First-principles data

cadmium mercury zinc sulfide CdHgZn2S4 (Cm), (010) slab, 5.9 Å film; GGA-PBEsol; ionization potential: 6.05 eV
lead aluminum tin oxide PbAl2SnO6 (R3); HSE06@PBE; calculated gap between filled and empty levels: 2.363 eV
Ga5AlAs6 (P3m1), neutral Ga-on-As antisite (site 2 of 6), 36-atom cell; GGA-PBE (remark: doubtful: the moment doesn't fit the electron count, so bands are partly filled on this k-mesh); net spin moment of the cell: 0.875 μB; largest spin moment on one atom: 0.090 μB
sodium lithium cobalt oxide Na2LiCo3O6 (C2/m), (100) slab, 12.6 Å film; LDA+U (remark: doubtful: it includes the strain energy of another functional's geometry); surface energy: 1.30 J/m²
MnP-type PdSi (Pnma), (100) surface, 8.3 Å film; GGA-PBEsol; mean distance to the nearest neighbour: 2.403 Å; distance between the film's outermost nuclei: 7.264 Å; shortest distance between two atoms: 2.363 Å
orpiment (As2S3) (P21/c), sheet, 1 layer; HSE06@PBE; ionization potential: 6.47 eV
TiTaCN (R3m), (11-20) surface, 6.1 Å film; PET-MAD-S 1.6 (machine-learned potential); surface energy: 3.26 J/m²
Ta2V2CN3 (Fmm2); r²SCAN; calculated band gap: 0.00 eV
gallium lanthanum yttrium oxide Ga2LaYO6 (R32); r²SCAN (remark: doubtful); hole mass (harmonic mean over directions): 1.655 m_e
SnGeO4 (I-4m2), Bi substituting for Sn, 1 in 5; r²SCAN; largest spin moment on one atom: 0.189 μB
Si5C3Ge2 (Cm); r²SCAN; density of states within about 0.4 eV of the Fermi level: 0.152 states/eV per atom
scandium gallium nitride ScGaN2 (Cm), neutral interstitial H, under +1% of biaxial strain in the (11-20) plane, 32-atom cell; GGA-PBE; calculated widest gap near the Fermi level: 1.888 eV; calculated gap between filled and empty levels: 0.000 eV
magnesium zinc sulfide MgZn3S4 (P-43m); GGA-PBE; static permittivity: 8.7
Cd4Te2SeS (P-42m); GGA-PBE; hole mass (harmonic mean over directions): 0.130 m_e; shear modulus (Hill average): 13.87 GPa; Young's modulus (Hill average): 37.32 GPa; highest zone-centre vibration of the computed cell: 224.2 cm⁻¹; energy of mixing from Cd4Se3S and Cd4Te3S in the P-43m structure: 8.015 meV/atom; Poisson's ratio (Hill average): 0.346
Ga2Al2PAs3 (R3m), Zn dopant on a Ga site (next to 3 As and 1 P), 1 in 8; GGA-PBE; calculated widest gap near the Fermi level: 1.176 eV; calculated gap between filled and empty levels: 0.000 eV
silver cobalt gallium oxide AgCoGaO3 (Pmn2_1); GGA-PBE; volume: 12.0 Å³ per atom